Calculated properties

Q: What does r2SCAN meta-GGA give for tetragonal K5La4Si4O16F in No. 82?
A: The bulk modulus B is 92 GPa.

Task: estimate the r2SCAN meta-GGA result for Sc2TiAuO in P4/mmm.
Answer: bulk modulus B 138 GPa

Q: What does r2SCAN meta-GGA give for rhombohedral CaY2Ag2Al7 in No. 166?
A: The bulk modulus B is 84 GPa.

Task: estimate the r2SCAN meta-GGA result for SrCu2O4 in I41/a.
Answer: bulk modulus B 123 GPa

Q: What does r2SCAN meta-GGA give for orthorhombic TiTa2C3 in No. 71?
A: The bulk modulus B is 315 GPa.

Q: What does r2SCAN meta-GGA give for rhombohedral Sr2Ag2Zn15 in No. 166?
A: The bulk modulus B is 74 GPa.

As measured, Nd3Ga5O12 (Ia-3d) has a bulk modulus of 166.97 GPa (garnet, cubic, 293 K, adiabatic, from single-crystal elastic constants, ultrasonic pulse).
Q: What does r2SCAN meta-GGA give for cubic Nd3Ga5O12 in No. 230?
A: The bulk modulus B is 170 GPa.

Task: estimate the r²SCAN+rVV10 result for rhombohedral SrCr4Se8 in No. 166.
Answer: bulk modulus B 39 GPa

Task: estimate the r2SCAN meta-GGA result for hexagonal YNi6Ge4 in No. 187.
Answer: bulk modulus B 164 GPa

Q: What does r2SCAN meta-GGA give for EuPtSn in Pnma?
A: The bulk modulus B is 88 GPa.

Q: What does r2SCAN meta-GGA give for trigonal Y2Cu2SnGe in No. 156?
A: The bulk modulus B is 90 GPa.

Task: estimate the r²SCAN+rVV10 result for hexagonal K3As in No. 194.
Answer: bulk modulus B 16 GPa